Computed values

| Formula | Symmetry | Functional | Result |
|---|---|---|---|
| In3CrO6 | R-3 | r2SCAN meta-GGA | spin-spiral stabilization energy relative to the most stable collinear configuration 0.0 meV per magnetic atom; proportion of the spin-twist energy penalty cancelled by competing interactions 0.00 %; deviation from collinearity of the nearest mutually rotated spins in the spin spiral 0.00 degrees; magnitude of the spin-spiral wave vector q 0 ° per nm |
| NaCu(SO4)F | C2/c | r²SCAN+U | spin-spiral stabilization energy relative to the most stable collinear configuration 0.0 meV per magnetic atom; deviation from collinearity of the nearest mutually rotated spins in the spin spiral 0.00 degrees; magnitude of the spin-spiral wave vector q 0 ° per nm |
| ZnMnO3 | R-3 | r2SCAN meta-GGA | spin-spiral stabilization energy relative to the most stable collinear configuration 0.2 meV per magnetic atom |
| Cu3VO6 | Cmc21 | r²SCAN+U | spin-spiral stabilization energy relative to the most stable collinear configuration 0.0 meV per magnetic atom; proportion of the spin-twist energy penalty cancelled by competing interactions 100 %; deviation from collinearity of the nearest mutually rotated spins in the spin spiral 0.00 degrees; magnitude of the spin-spiral wave vector q 0 ° per nm |
| NbV2O6 | Amm2 | r²SCAN+U | spin-spiral stabilization energy relative to the most stable collinear configuration 0.0 meV per magnetic atom; magnitude of the spin-spiral wave vector q 0 ° per nm; deviation from collinearity of the nearest mutually rotated spins in the spin spiral 0.00 degrees; proportion of the spin-twist energy penalty cancelled by competing interactions 0.00 % |
| Ba8Mn8O23 | Cm | r²SCAN+U | spin-spiral stabilization energy relative to the most stable collinear configuration 0.2 meV per magnetic atom |
| Cu(IO3)2 | P21/m | r²SCAN+U+rVV10 | spin-spiral stabilization energy relative to the most stable collinear configuration 0.0 meV per magnetic atom; deviation from collinearity of the nearest mutually rotated spins in the spin spiral 0.00 degrees; magnitude of the spin-spiral wave vector q 0 ° per nm |